Calculated properties

[r2SCAN+rVV10] GeSe₂ in the amorphous state, reaction Ge-Se + HCl → Ge-Cl + H-Se of one molecule with one Ge-Se bond, transition state for attack on a representative 2.35 Å Ge–Se bond, attacked Ge coordinated by 4 Se, leaving Se by 2 Ge at 107° to that bond (remark: a learned potential made the glass; the highest of 2 saddles): imaginary frequency ω_i of the unstable mode in an otherwise rigid glass = 380 cm⁻¹, Ge(attacked)–Se(leaving) distance = 2.52 angstrom, Ge(attacked)–Cl(molecule) distance = 3.01 angstrom, d(Cl_molecule–H_transferred) = 2.03 angstrom, d(Se_leaving–H_transferred) = 1.53 angstrom